DFT results

* V5Mo in P-3m1: DFT-HSE06 density of states within about 0.4 eV of the Fermi level 1.063 states/eV per atom
* YUBi2 in P4/mmm: DFT-PBEsol density of states within about 0.4 eV of the Fermi level 1.908 states/eV per atom, spin polarisation near the Fermi level 84.98 %, shear modulus (Hill average) 18.16 GPa, Young's modulus (Hill average) 49.76 GPa, largest spin moment on one atom 2.378 μB, Poisson's ratio (Hill average) 0.370
* ScTa2Al4 in I4/mmm, Hf-on-Ta substitution (Hf_{Ta}), substitution level 1/8: DFT-PBEsol density of states within about 0.4 eV of the Fermi level 0.512 states/eV per atom
* Sc3Ru4Si in P4/mmm, neutral Ru-on-Si antisite (Ru_{Si}), supercell of 32 atoms: DFT-r2SCAN density of states within about 0.4 eV of the Fermi level 0.745 states/eV per atom